Relaxed structures from a DFT study of a neutral Si atom on Ga's site in clean GaP(001)-2×4 with mixed dimers

They can include metastable forms and reference structures, such as a clean host or a free molecule. Learned potentials proposed many of the starting structures, and made any amorphous part.

A slab (Ga81H24P82Si, net moment 1 μB), relaxed in r2SCAN+rVV10 with the first 56 atoms held:
188
Lattice="15.3776 0 0 0 15.3776 0 0 0 27.5" pbc="T T F"
H 0.835 0 6
H 3.01 0 6
H 6.854 0 6
H 8.524 0 6
H 10.698 0 6
H 14.543 0 6
H 3.01 3.844 6
H 4.679 3.844 6
H 6.854 3.844 6
H 10.698 3.844 6
H 12.368 3.844 6
H 14.543 3.844 6
H 0.835 7.689 6
H 3.01 7.689 6
H 6.854 7.689 6
H 8.524 7.689 6
H 10.698 7.689 6
H 14.543 7.689 6
H 3.01 11.533 6
H 4.679 11.533 6
H 6.854 11.533 6
H 10.698 11.533 6
H 12.368 11.533 6
H 14.543 11.533 6
P 1.922 0 6.929
P 5.767 0 6.929
P 9.611 0 6.929
P 13.455 0 6.929
P 1.922 3.844 6.929
P 5.767 3.844 6.929
P 9.611 3.844 6.929
P 13.455 3.844 6.929
P 1.922 7.689 6.929
P 5.767 7.689 6.929
P 9.611 7.689 6.929
P 13.455 7.689 6.929
P 1.922 11.533 6.929
P 5.767 11.533 6.929
P 9.611 11.533 6.929
P 13.455 11.533 6.929
Ga 1.922 1.922 8.288
Ga 5.767 1.922 8.288
Ga 9.611 1.922 8.288
Ga 13.455 1.922 8.288
Ga 1.922 5.767 8.288
Ga 5.767 5.767 8.288
Ga 9.611 5.767 8.288
Ga 13.455 5.767 8.288
Ga 1.922 9.611 8.288
Ga 5.767 9.611 8.288
Ga 9.611 9.611 8.288
Ga 13.455 9.611 8.288
Ga 1.922 13.455 8.288
Ga 5.767 13.455 8.288
Ga 9.611 13.455 8.288
Ga 13.455 13.455 8.288
P 0.018 1.942 9.645
P 3.85 1.888 9.649
P 7.706 1.947 9.638
P 11.563 1.89 9.65
P 0.018 5.743 9.642
P 7.706 5.741 9.638
P 0.02 9.631 9.648
P 7.705 9.638 9.641
P 11.562 9.582 9.648
P 0.02 13.435 9.646
P 7.704 13.431 9.642
P 3.852 5.799 9.65
P 11.561 5.798 9.651
P 3.85 9.58 9.65
P 3.851 13.488 9.652
P 11.561 13.487 9.65
Ga 0.043 0.001 11.001
Ga 7.723 0.002 10.983
Ga 11.644 0 11.048
Ga 0.076 3.844 11.011
Ga 3.853 3.842 10.975
Ga 7.778 3.844 11.009
Ga 11.603 3.843 10.98
Ga 0.042 7.682 10.997
Ga 3.896 7.69 11.048
Ga 7.727 7.688 10.978
Ga 11.643 7.693 11.043
Ga 0.08 11.534 11.017
Ga 3.852 11.533 10.985
Ga 7.767 11.534 11.019
Ga 11.601 11.534 10.983
Ga 3.894 0.001 11.053
P 9.671 0.001 12.329
P 5.804 3.841 12.296
P 9.699 3.842 12.343
P 9.672 7.696 12.326
P 5.797 11.533 12.312
P 9.696 11.533 12.343
P 1.949 0.001 12.411
P 5.817 0.008 12.377
P 1.955 3.843 12.39
P 13.54 3.844 12.363
P 1.95 7.676 12.405
P 5.821 7.69 12.37
P 13.553 7.689 12.425
P 1.954 11.537 12.399
P 13.539 11.538 12.363
P 13.554 15.371 12.429
Ga 9.678 1.921 13.688
Ga 5.837 1.956 13.692
Ga 5.829 5.737 13.668
Ga 9.695 5.769 13.672
Ga 5.817 9.632 13.695
Ga 9.669 9.617 13.69
Ga 5.801 13.436 13.691
Ga 9.684 13.454 13.684
Ga 1.912 1.943 13.772
Ga 13.568 1.942 13.761
Ga 1.922 5.74 13.776
Ga 13.559 5.742 13.764
Ga 1.918 9.619 13.761
Ga 13.56 9.639 13.759
Ga 1.929 13.443 13.788
Ga 13.564 13.428 13.782
P 7.754 1.946 15.026
P 11.61 1.939 15.035
P 7.756 5.752 14.977
P 3.875 9.62 15.035
P 11.603 9.636 15.038
P 7.744 9.651 15.027
P 7.745 13.433 14.987
P 3.891 1.991 15.067
P 3.903 5.677 15.071
P 11.609 5.74 15.052
P 11.603 13.43 15.056
P 3.884 13.453 15.062
P 0.052 1.922 15.24
P 0.052 5.762 15.24
P 0.049 9.63 15.231
P 0.055 13.445 15.259
Ga 11.621 0.006 16.35
Ga 7.744 7.682 16.293
Ga 11.617 7.698 16.338
Ga 7.73 15.359 16.314
Ga 3.859 0.026 16.398
Si 3.933 3.82 16.425
Ga 11.541 3.825 16.437
Ga 7.728 3.874 16.376
Ga 3.874 7.683 16.35
Ga 3.933 11.524 16.443
Ga 11.535 11.521 16.448
Ga 7.741 11.568 16.41
Ga 0.079 3.843 16.645
Ga 0.043 7.705 16.626
Ga 0.051 11.527 16.682
Ga 0.077 15.375 16.669
P 9.668 7.645 17.606
P 5.82 7.65 17.603
P 5.817 15.34 17.619
P 9.668 15.337 17.61
P 5.807 3.848 17.727
P 9.587 3.871 17.791
P 5.871 11.567 17.803
P 9.601 11.569 17.816
P 2.202 3.789 17.891
P 13.409 0.038 17.972
P 2.087 0.085 17.985
P 13.412 3.808 18.002
P 2.067 7.737 17.959
P 13.408 7.73 17.966
P 2.087 11.507 18.016
P 13.383 11.509 18.018
Ga 3.133 5.806 18.795
Ga 12.376 5.779 18.818
Ga 3.093 13.507 18.824
Ga 12.342 13.489 18.85
Ga 9.493 1.843 19.018
Ga 12.204 1.903 18.993
Ga 5.93 9.533 19.02
Ga 9.534 9.527 19.023
Ga 3.265 9.606 18.976
Ga 12.207 9.597 18.978
Ga 5.76 1.821 19.079
Ga 5.618 5.813 19.166
Ga 9.873 5.814 19.188
Ga 5.593 13.52 19.206
Ga 9.828 13.533 19.224
Ga 3.096 1.906 19.432
Ga 7.752 6.756 20.099
Ga 7.694 14.517 20.131
P 7.69 1.477 20.501
P 7.728 9.09 20.518

A slab (Ga81H24P82Si, net moment 1 μB), relaxed in r2SCAN+rVV10 with the first 56 atoms held:
188
Lattice="15.3776 0 0 0 15.3776 0 0 0 27.5" pbc="T T F"
H 0.835 0 6
H 3.01 0 6
H 6.854 0 6
H 8.524 0 6
H 10.698 0 6
H 14.543 0 6
H 3.01 3.844 6
H 4.679 3.844 6
H 6.854 3.844 6
H 10.698 3.844 6
H 12.368 3.844 6
H 14.543 3.844 6
H 0.835 7.689 6
H 3.01 7.689 6
H 6.854 7.689 6
H 8.524 7.689 6
H 10.698 7.689 6
H 14.543 7.689 6
H 3.01 11.533 6
H 4.679 11.533 6
H 6.854 11.533 6
H 10.698 11.533 6
H 12.368 11.533 6
H 14.543 11.533 6
P 1.922 0 6.929
P 5.767 0 6.929
P 9.611 0 6.929
P 13.455 0 6.929
P 1.922 3.844 6.929
P 5.767 3.844 6.929
P 9.611 3.844 6.929
P 13.455 3.844 6.929
P 1.922 7.689 6.929
P 5.767 7.689 6.929
P 9.611 7.689 6.929
P 13.455 7.689 6.929
P 1.922 11.533 6.929
P 5.767 11.533 6.929
P 9.611 11.533 6.929
P 13.455 11.533 6.929
Ga 1.922 1.922 8.288
Ga 5.767 1.922 8.288
Ga 9.611 1.922 8.288
Ga 13.455 1.922 8.288
Ga 1.922 5.767 8.288
Ga 5.767 5.767 8.288
Ga 9.611 5.767 8.288
Ga 13.455 5.767 8.288
Ga 1.922 9.611 8.288
Ga 5.767 9.611 8.288
Ga 9.611 9.611 8.288
Ga 13.455 9.611 8.288
Ga 1.922 13.455 8.288
Ga 5.767 13.455 8.288
Ga 9.611 13.455 8.288
Ga 13.455 13.455 8.288
P 0.018 1.944 9.644
P 3.85 1.89 9.649
P 7.706 1.948 9.639
P 0.018 5.744 9.643
P 7.706 5.743 9.637
P 3.851 5.801 9.65
P 0.02 9.63 9.648
P 7.704 9.636 9.642
P 11.562 9.58 9.65
P 0.02 13.433 9.647
P 7.705 13.429 9.64
P 11.561 13.485 9.65
P 11.563 1.892 9.65
P 11.561 5.801 9.651
P 3.85 9.578 9.651
P 3.851 13.487 9.652
Ga 0.042 0.001 10.997
Ga 3.896 0.001 11.048
Ga 7.727 0 10.977
Ga 11.644 -0.001 11.043
Ga 0.075 3.845 11.011
Ga 3.853 3.846 10.975
Ga 7.778 3.847 11.009
Ga 11.603 3.846 10.98
Ga 0.042 7.683 11
Ga 7.724 7.686 10.982
Ga 11.644 7.692 11.048
Ga 0.081 11.532 11.017
Ga 3.852 11.532 10.985
Ga 7.767 11.534 11.019
Ga 11.602 11.532 10.983
Ga 3.893 7.689 11.053
P 9.672 0 12.326
P 5.804 3.845 12.295
P 9.699 3.847 12.342
P 9.67 7.696 12.329
P 5.797 11.529 12.312
P 9.696 11.531 12.343
P 1.95 0.004 12.406
P 5.821 0.005 12.369
P 1.954 3.848 12.39
P 13.54 3.85 12.363
P 1.947 7.678 12.41
P 5.818 7.688 12.375
P 13.555 7.688 12.429
P 1.955 11.531 12.4
P 13.54 11.533 12.364
P 13.553 15.37 12.425
Ga 9.681 1.923 13.681
Ga 5.842 1.954 13.678
Ga 5.823 5.735 13.679
Ga 9.692 5.772 13.679
Ga 5.814 9.632 13.702
Ga 9.669 9.616 13.694
Ga 5.803 13.436 13.683
Ga 9.684 13.453 13.68
Ga 1.922 1.946 13.765
Ga 13.562 1.944 13.75
Ga 1.911 5.741 13.783
Ga 13.566 5.744 13.776
Ga 1.929 9.617 13.776
Ga 13.568 9.636 13.768
Ga 1.92 13.443 13.774
Ga 13.558 13.425 13.774
P 11.61 1.942 15.034
P 7.756 1.952 15.015
P 7.752 5.758 14.986
P 3.885 9.6 15.048
P 7.745 9.647 15.03
P 11.606 9.633 15.038
P 3.876 13.438 15.05
P 7.744 13.429 14.985
P 3.904 2.009 15.059
P 3.891 5.692 15.076
P 11.609 5.746 15.053
P 11.602 13.426 15.055
P 0.051 1.93 15.223
P 0.055 9.624 15.241
P 0.053 5.769 15.26
P 0.05 13.439 15.25
Ga 3.872 0.018 16.346
Ga 11.616 0.006 16.34
Ga 7.733 7.686 16.317
Ga 11.62 7.7 16.349
Ga 7.743 15.363 16.29
Ga 11.539 3.833 16.434
Si 3.929 3.853 16.426
Ga 7.732 3.876 16.375
Ga 3.854 7.663 16.402
Ga 3.933 11.508 16.441
Ga 11.536 11.515 16.449
Ga 7.742 11.563 16.41
Ga 0.04 0.006 16.626
Ga 0.079 3.831 16.648
Ga 0.079 7.715 16.671
Ga 0.052 11.525 16.683
P 5.815 7.64 17.623
P 9.67 7.643 17.613
P 5.818 15.33 17.597
P 9.664 15.337 17.604
P 5.806 3.897 17.729
P 9.589 3.887 17.79
P 5.87 11.56 17.798
P 9.601 11.562 17.817
P 2.205 3.848 17.89
P 2.066 0.025 17.958
P 13.405 0.039 17.968
P 13.408 3.817 18.002
P 2.09 7.671 17.986
P 13.409 7.73 17.971
P 2.089 11.494 18.016
P 13.385 11.499 18.018
Ga 12.359 5.79 18.838
Ga 3.123 13.464 18.833
Ga 12.354 13.477 18.837
Ga 3.264 1.887 18.926
Ga 5.888 1.846 18.992
Ga 9.53 1.855 18.998
Ga 12.212 1.916 18.963
Ga 5.896 9.527 19.033
Ga 9.508 9.519 19.032
Ga 3.239 9.553 18.958
Ga 12.198 9.584 18.995
Ga 5.505 5.838 19.215
Ga 9.845 5.829 19.222
Ga 5.624 13.512 19.196
Ga 9.848 13.526 19.21
Ga 2.927 5.78 19.311
Ga 7.677 6.739 20.086
Ga 7.725 14.506 20.12
P 7.71 1.475 20.488
P 7.709 9.084 20.522

A slab (Ga81H24P82Si, net moment 1 μB), relaxed in r2SCAN+rVV10 with the first 56 atoms held:
188
Lattice="15.3776 0 0 0 15.3776 0 0 0 27.5" pbc="T T F"
H 0.835 0 6
H 3.01 0 6
H 6.854 0 6
H 8.524 0 6
H 10.698 0 6
H 14.543 0 6
H 3.01 3.844 6
H 4.679 3.844 6
H 6.854 3.844 6
H 10.698 3.844 6
H 12.368 3.844 6
H 14.543 3.844 6
H 0.835 7.689 6
H 3.01 7.689 6
H 6.854 7.689 6
H 8.524 7.689 6
H 10.698 7.689 6
H 14.543 7.689 6
H 3.01 11.533 6
H 4.679 11.533 6
H 6.854 11.533 6
H 10.698 11.533 6
H 12.368 11.533 6
H 14.543 11.533 6
P 1.922 0 6.929
P 5.767 0 6.929
P 9.611 0 6.929
P 13.455 0 6.929
P 1.922 3.844 6.929
P 5.767 3.844 6.929
P 9.611 3.844 6.929
P 13.455 3.844 6.929
P 1.922 7.689 6.929
P 5.767 7.689 6.929
P 9.611 7.689 6.929
P 13.455 7.689 6.929
P 1.922 11.533 6.929
P 5.767 11.533 6.929
P 9.611 11.533 6.929
P 13.455 11.533 6.929
Ga 1.922 1.922 8.288
Ga 5.767 1.922 8.288
Ga 9.611 1.922 8.288
Ga 13.455 1.922 8.288
Ga 1.922 5.767 8.288
Ga 5.767 5.767 8.288
Ga 9.611 5.767 8.288
Ga 13.455 5.767 8.288
Ga 1.922 9.611 8.288
Ga 5.767 9.611 8.288
Ga 9.611 9.611 8.288
Ga 13.455 9.611 8.288
Ga 1.922 13.455 8.288
Ga 5.767 13.455 8.288
Ga 9.611 13.455 8.288
Ga 13.455 13.455 8.288
P 0.018 1.943 9.646
P 7.706 1.948 9.638
P 0.018 5.741 9.641
P 7.706 5.742 9.639
P 0.018 9.635 9.644
P 3.85 9.581 9.649
P 7.706 9.639 9.639
P 0.018 13.43 9.643
P 7.706 13.43 9.638
P 3.849 1.891 9.651
P 11.563 1.891 9.653
P 3.852 5.799 9.651
P 11.561 5.798 9.652
P 11.562 9.582 9.65
P 3.85 13.484 9.655
P 11.563 13.484 9.656
Ga 7.727 -0.001 10.976
Ga 0.081 3.845 11.013
Ga 3.855 3.846 10.984
Ga 7.771 3.845 11.013
Ga 11.601 3.845 10.985
Ga 0.038 7.686 10.982
Ga 3.905 7.692 11.045
Ga 7.73 7.691 10.974
Ga 11.635 7.692 11.044
Ga 0.079 11.533 11.017
Ga 3.852 11.529 10.991
Ga 7.772 11.536 11.016
Ga 11.604 11.53 10.992
Ga 0.038 15.372 10.992
Ga 3.897 0 11.051
Ga 11.64 0 11.051
P 9.667 0.002 12.333
P 5.802 3.843 12.308
P 9.694 3.842 12.344
P 9.669 7.697 12.333
P 5.803 11.535 12.31
P 9.694 11.536 12.347
P 5.827 0.004 12.367
P 1.953 3.849 12.401
P 13.546 3.849 12.367
P 1.943 7.686 12.382
P 5.83 7.696 12.366
P 13.555 7.686 12.417
P 1.947 11.527 12.41
P 13.55 11.529 12.376
P 1.941 15.368 12.393
P 13.555 15.369 12.426
Ga 5.828 1.944 13.693
Ga 9.669 1.925 13.692
Ga 5.819 5.749 13.676
Ga 9.685 5.766 13.677
Ga 5.834 9.637 13.693
Ga 9.671 9.62 13.696
Ga 5.811 13.439 13.687
Ga 9.687 13.458 13.691
Ga 1.93 1.925 13.756
Ga 13.565 1.943 13.755
Ga 1.95 5.77 13.763
Ga 13.54 5.752 13.765
Ga 1.931 9.6 13.765
Ga 13.553 9.619 13.765
Ga 1.926 13.444 13.782
Ga 13.553 13.429 13.783
P 3.887 1.939 15.031
P 11.61 1.936 15.029
P 7.748 1.963 15.038
P 3.896 5.739 15.049
P 7.75 5.751 14.99
P 3.889 9.643 15.029
P 11.607 9.644 15.038
P 7.751 9.654 15.041
P 7.745 13.433 14.998
P 11.6 5.747 15.053
P 3.888 13.428 15.056
P 11.601 13.415 15.064
P 0.061 1.944 15.222
P 0.053 13.427 15.249
P 0.06 5.79 15.258
P 0.055 9.569 15.279
Ga 3.884 0.006 16.344
Ga 11.622 0 16.338
Ga 3.872 7.705 16.315
Ga 7.771 7.683 16.311
Ga 11.647 7.714 16.335
Ga 7.748 15.368 16.308
Ga 3.942 3.823 16.435
Ga 11.552 3.824 16.426
Ga 7.758 3.887 16.412
Ga 7.767 11.567 16.433
Ga 3.931 11.52 16.451
Ga 11.561 11.505 16.482
Ga 0.053 0.009 16.63
Si 0.037 7.666 16.595
Ga 0.064 3.828 16.688
Ga 0.026 11.539 16.729
P 5.813 7.657 17.605
P 9.706 7.682 17.614
P 5.824 15.335 17.622
P 9.677 15.341 17.613
P 5.875 3.882 17.801
P 9.632 3.886 17.805
P 9.625 11.55 17.829
P 5.871 11.566 17.816
P 1.992 7.723 17.871
P 13.503 7.753 17.882
P 2.081 0.041 17.958
P 13.417 0.04 17.96
P 2.096 3.8 18.006
P 13.408 3.791 17.991
P 2.081 11.522 18.008
P 13.386 11.484 18.028
Ga 3.097 5.795 18.805
Ga 12.452 5.806 18.775
Ga 3.13 13.488 18.844
Ga 12.399 13.467 18.83
Ga 5.958 1.847 19.026
Ga 9.553 1.849 19.022
Ga 3.28 1.892 18.983
Ga 12.224 1.891 18.978
Ga 6.051 9.528 19.003
Ga 3.23 9.604 19.009
Ga 9.691 9.534 19.096
Ga 5.647 5.849 19.195
Ga 9.922 5.856 19.174
Ga 5.64 13.521 19.228
Ga 9.892 13.514 19.198
Ga 12.461 9.595 19.452
Ga 7.796 6.797 20.14
Ga 7.779 14.476 20.135
P 7.756 1.439 20.529
P 7.789 9.123 20.526

A slab (Ga81H24P82Si, net moment 1 μB), relaxed in r2SCAN+rVV10 with the first 56 atoms held:
188
Lattice="15.3776 0 0 0 15.3776 0 0 0 27.5" pbc="T T F"
H 0.835 0 6
H 3.01 0 6
H 6.854 0 6
H 8.524 0 6
H 10.698 0 6
H 14.543 0 6
H 3.01 3.844 6
H 4.679 3.844 6
H 6.854 3.844 6
H 10.698 3.844 6
H 12.368 3.844 6
H 14.543 3.844 6
H 0.835 7.689 6
H 3.01 7.689 6
H 6.854 7.689 6
H 8.524 7.689 6
H 10.698 7.689 6
H 14.543 7.689 6
H 3.01 11.533 6
H 4.679 11.533 6
H 6.854 11.533 6
H 10.698 11.533 6
H 12.368 11.533 6
H 14.543 11.533 6
P 1.922 0 6.929
P 5.767 0 6.929
P 9.611 0 6.929
P 13.455 0 6.929
P 1.922 3.844 6.929
P 5.767 3.844 6.929
P 9.611 3.844 6.929
P 13.455 3.844 6.929
P 1.922 7.689 6.929
P 5.767 7.689 6.929
P 9.611 7.689 6.929
P 13.455 7.689 6.929
P 1.922 11.533 6.929
P 5.767 11.533 6.929
P 9.611 11.533 6.929
P 13.455 11.533 6.929
Ga 1.922 1.922 8.288
Ga 5.767 1.922 8.288
Ga 9.611 1.922 8.288
Ga 13.455 1.922 8.288
Ga 1.922 5.767 8.288
Ga 5.767 5.767 8.288
Ga 9.611 5.767 8.288
Ga 13.455 5.767 8.288
Ga 1.922 9.611 8.288
Ga 5.767 9.611 8.288
Ga 9.611 9.611 8.288
Ga 13.455 9.611 8.288
Ga 1.922 13.455 8.288
Ga 5.767 13.455 8.288
Ga 9.611 13.455 8.288
Ga 13.455 13.455 8.288
P 0.018 1.942 9.644
P 3.85 1.888 9.649
P 7.706 1.947 9.639
P 0.018 5.744 9.641
P 7.706 5.739 9.638
P 0.018 9.634 9.646
P 7.706 9.638 9.638
P 0.018 13.433 9.643
P 7.706 13.427 9.638
P 11.562 1.888 9.65
P 3.852 5.799 9.651
P 11.561 5.799 9.652
P 3.849 9.579 9.651
P 11.563 9.58 9.653
P 3.85 13.491 9.654
P 11.563 13.49 9.656
Ga 0.08 3.844 11.007
Ga 3.863 3.842 10.977
Ga 7.772 3.843 11.015
Ga 11.593 3.842 10.978
Ga 0.039 7.686 10.989
Ga 7.729 7.689 10.972
Ga 0.08 11.536 11.017
Ga 3.855 11.534 10.983
Ga 7.769 11.534 11.017
Ga 11.599 11.534 10.986
Ga 0.038 15.375 10.993
Ga 7.729 15.375 10.974
Ga 3.893 0.005 11.058
Ga 11.645 0.004 11.058
Ga 3.898 7.689 11.051
Ga 11.643 7.689 11.051
P 9.669 -0.001 12.332
P 5.804 3.84 12.31
P 9.695 3.839 12.347
P 9.669 7.692 12.329
P 5.801 11.531 12.31
P 9.692 11.532 12.347
P 1.932 0.004 12.407
P 5.829 0 12.366
P 13.564 0.002 12.439
P 1.958 3.845 12.386
P 13.539 3.844 12.353
P 1.939 7.683 12.396
P 5.829 7.692 12.364
P 13.561 7.683 12.431
P 1.956 11.541 12.397
P 13.54 11.539 12.362
Ga 5.834 1.938 13.691
Ga 9.67 1.918 13.695
Ga 5.82 5.747 13.677
Ga 9.686 5.767 13.679
Ga 5.828 9.631 13.692
Ga 9.669 9.613 13.692
Ga 5.809 13.435 13.686
Ga 9.685 13.453 13.69
Ga 1.93 1.946 13.765
Ga 13.551 1.961 13.763
Ga 1.952 5.747 13.761
Ga 13.537 5.729 13.763
Ga 1.93 9.623 13.756
Ga 13.565 9.639 13.756
Ga 1.926 13.448 13.784
Ga 13.554 13.428 13.783
P 3.888 1.931 15.028
P 7.75 1.948 15.039
P 11.606 1.925 15.037
P 3.897 5.742 15.049
P 7.751 5.738 14.991
P 3.888 9.636 15.032
P 7.748 9.64 15.037
P 11.609 9.633 15.03
P 7.743 13.433 14.996
P 11.601 5.731 15.055
P 3.888 13.43 15.058
P 11.6 13.438 15.061
P 0.061 9.623 15.222
P 0.052 13.461 15.25
P 0.052 1.993 15.277
P 0.06 5.725 15.252
Ga 3.884 7.702 16.335
Ga 7.751 7.668 16.306
Ga 11.627 7.696 16.329
Ga 7.757 15.361 16.327
Ga 3.869 0.006 16.351
Ga 11.628 0.011 16.379
Ga 3.93 3.817 16.415
Ga 11.582 3.802 16.437
Ga 7.782 3.866 16.416
Ga 3.944 11.518 16.446
Ga 11.546 11.521 16.437
Ga 7.753 11.562 16.412
Si 0.04 3.877 16.624
Ga 0.058 7.712 16.642
Ga 0.018 0 16.688
Ga 0.06 11.531 16.675
P 5.819 7.636 17.616
P 9.687 7.636 17.609
P 5.811 15.331 17.629
P 9.677 15.342 17.631
P 9.656 3.831 17.809
P 5.871 3.86 17.789
P 5.883 11.562 17.809
P 9.617 11.559 17.809
P 2 3.823 17.921
P 13.495 3.801 17.923
P 2.08 7.749 17.948
P 13.425 7.756 17.949
P 2.065 0.022 17.953
P 13.396 0.068 17.985
P 2.098 11.506 18.017
P 13.399 11.506 18.003
Ga 3.088 5.791 18.795
Ga 12.454 5.779 18.779
Ga 3.136 13.48 18.848
Ga 12.394 13.495 18.826
Ga 6.068 1.842 19.003
Ga 3.232 1.895 19.001
Ga 5.961 9.523 19.025
Ga 9.556 9.522 19.02
Ga 3.281 9.606 18.985
Ga 12.226 9.61 18.978
Ga 9.692 1.823 19.1
Ga 5.635 5.803 19.194
Ga 9.913 5.79 19.166
Ga 5.651 13.515 19.232
Ga 9.894 13.513 19.208
Ga 12.456 1.9 19.448
Ga 7.788 6.755 20.126
Ga 7.787 14.483 20.145
P 7.792 1.439 20.539
P 7.76 9.095 20.524

A slab (Ga81H24P82Si, net moment 1 μB), relaxed in r2SCAN+rVV10 with the first 56 atoms held:
188
Lattice="15.3776 0 0 0 15.3776 0 0 0 27.5" pbc="T T F"
H 0.835 0 6
H 3.01 0 6
H 6.854 0 6
H 8.524 0 6
H 10.698 0 6
H 14.543 0 6
H 3.01 3.844 6
H 4.679 3.844 6
H 6.854 3.844 6
H 10.698 3.844 6
H 12.368 3.844 6
H 14.543 3.844 6
H 0.835 7.689 6
H 3.01 7.689 6
H 6.854 7.689 6
H 8.524 7.689 6
H 10.698 7.689 6
H 14.543 7.689 6
H 3.01 11.533 6
H 4.679 11.533 6
H 6.854 11.533 6
H 10.698 11.533 6
H 12.368 11.533 6
H 14.543 11.533 6
P 1.922 0 6.929
P 5.767 0 6.929
P 9.611 0 6.929
P 13.455 0 6.929
P 1.922 3.844 6.929
P 5.767 3.844 6.929
P 9.611 3.844 6.929
P 13.455 3.844 6.929
P 1.922 7.689 6.929
P 5.767 7.689 6.929
P 9.611 7.689 6.929
P 13.455 7.689 6.929
P 1.922 11.533 6.929
P 5.767 11.533 6.929
P 9.611 11.533 6.929
P 13.455 11.533 6.929
Ga 1.922 1.922 8.288
Ga 5.767 1.922 8.288
Ga 9.611 1.922 8.288
Ga 13.455 1.922 8.288
Ga 1.922 5.767 8.288
Ga 5.767 5.767 8.288
Ga 9.611 5.767 8.288
Ga 13.455 5.767 8.288
Ga 1.922 9.611 8.288
Ga 5.767 9.611 8.288
Ga 9.611 9.611 8.288
Ga 13.455 9.611 8.288
Ga 1.922 13.455 8.288
Ga 5.767 13.455 8.288
Ga 9.611 13.455 8.288
Ga 13.455 13.455 8.288
P 0.017 1.942 9.644
P 3.85 1.888 9.649
P 7.706 1.947 9.639
P 0.017 5.744 9.641
P 7.706 5.739 9.638
P 0.018 9.634 9.646
P 7.707 9.639 9.638
P 0.017 13.433 9.643
P 7.706 13.427 9.638
P 11.562 1.889 9.65
P 3.852 5.799 9.651
P 11.561 5.799 9.652
P 3.85 9.579 9.651
P 11.564 9.58 9.652
P 3.85 13.49 9.654
P 11.563 13.491 9.656
Ga 0.082 3.844 11.007
Ga 3.862 3.841 10.977
Ga 7.767 3.843 11.016
Ga 11.593 3.842 10.978
Ga 0.039 7.686 10.989
Ga 7.726 7.689 10.972
Ga 0.082 11.536 11.017
Ga 3.857 11.534 10.985
Ga 7.77 11.534 11.017
Ga 11.601 11.534 10.984
Ga 0.04 15.375 10.993
Ga 7.726 15.375 10.974
Ga 3.894 0.004 11.058
Ga 11.646 0.006 11.058
Ga 3.897 7.688 11.052
Ga 11.641 7.689 11.05
P 9.668 0 12.33
P 5.801 3.838 12.312
P 9.693 3.84 12.346
P 9.668 7.693 12.329
P 5.804 11.532 12.311
P 9.696 11.531 12.346
P 1.932 0.001 12.406
P 5.828 -0.001 12.366
P 13.565 0.005 12.44
P 1.958 3.844 12.387
P 13.539 3.845 12.352
P 1.936 7.682 12.397
P 5.828 7.691 12.364
P 13.558 7.685 12.43
P 1.957 11.54 12.397
P 13.541 11.542 12.364
Ga 5.822 1.936 13.695
Ga 9.658 1.919 13.692
Ga 5.807 5.748 13.678
Ga 9.673 5.766 13.677
Ga 5.823 9.631 13.691
Ga 9.665 9.613 13.693
Ga 5.808 13.435 13.689
Ga 9.684 13.454 13.686
Ga 1.941 1.943 13.765
Ga 13.562 1.964 13.764
Ga 1.956 5.745 13.764
Ga 13.541 5.73 13.76
Ga 1.928 9.621 13.756
Ga 13.562 9.641 13.756
Ga 1.939 13.445 13.784
Ga 13.568 13.432 13.783
P 3.886 1.924 15.037
P 7.743 1.947 15.04
P 11.604 1.93 15.028
P 7.742 5.738 14.991
P 11.597 5.742 15.049
P 3.884 9.634 15.03
P 7.745 9.64 15.037
P 11.605 9.635 15.032
P 7.75 13.433 14.995
P 3.894 5.727 15.056
P 3.894 13.439 15.062
P 11.606 13.431 15.057
P 0.054 9.624 15.222
P 0.061 1.993 15.278
P 0.055 5.725 15.251
P 0.063 13.462 15.251
Ga 3.876 7.696 16.325
Ga 7.738 7.667 16.305
Ga 11.619 7.702 16.336
Ga 7.731 15.36 16.327
Ga 3.873 0.012 16.38
Ga 11.633 0.006 16.353
Ga 3.906 3.799 16.44
Ga 11.556 3.817 16.413
Ga 7.717 3.866 16.415
Ga 3.94 11.522 16.438
Ga 11.542 11.519 16.445
Ga 7.746 11.563 16.411
Si 0.08 3.877 16.625
Ga 0.053 7.712 16.642
Ga 0.093 0 16.69
Ga 0.062 11.532 16.676
P 5.809 7.636 17.614
P 9.676 7.636 17.61
P 5.819 15.345 17.638
P 9.683 15.332 17.622
P 5.839 3.827 17.804
P 9.622 3.859 17.793
P 5.875 11.56 17.804
P 9.61 11.563 17.814
P 1.997 3.798 17.931
P 13.491 3.822 17.915
P 2.071 7.755 17.94
P 13.43 0.023 17.96
P 2.1 0.071 17.98
P 13.416 7.748 17.955
P 2.093 11.507 18.01
P 13.394 11.506 18.01
Ga 3.042 5.778 18.773
Ga 12.404 5.789 18.796
Ga 3.1 13.499 18.825
Ga 12.357 13.479 18.849
Ga 9.435 1.839 19.006
Ga 12.266 1.897 19.01
Ga 5.94 9.525 19.019
Ga 9.534 9.521 19.023
Ga 3.27 9.608 18.974
Ga 12.214 9.607 18.984
Ga 5.799 1.825 19.107
Ga 5.581 5.786 19.165
Ga 9.857 5.805 19.192
Ga 5.601 13.513 19.209
Ga 9.842 13.518 19.231
Ga 3.033 1.897 19.459
Ga 7.705 6.756 20.126
Ga 7.707 14.486 20.145
P 7.707 1.441 20.539
P 7.735 9.095 20.523
